Task: estimate the HISS result for a (0 1 0)-oriented surface of La2CoPtO6 in P21/c, #14 (5.8 Å slab).
Answer: highest spin magnetic moment among all atomic sites 2.998 Bohr magnetons

Q: What does DFT (r2SCAN) give for a (11-20)-oriented surface of CdS in R3m, #160 (8.2 Å slab)?
A: The ionization energy is 6.34 eV.
Measurements on CdS (P63mc) find an ionisation energy of 7.21 eV.

Task: estimate the DFT (r2SCAN) result for Cd substituting for Hf in rock-salt HfN in Fm-3m (6.25% Cd).
Answer: electronic density of states near the Fermi level (within about 0.4 eV) 0.277 states/eV per atom

Q: What does DFT (r2SCAN) give for B substituting for Si in Rb2SiS3 in C2/m (1 in 6)?
A: The total magnetization of the cell is 1 Bohr magnetons and the highest spin magnetic moment among all atomic sites is 0.254 Bohr magnetons.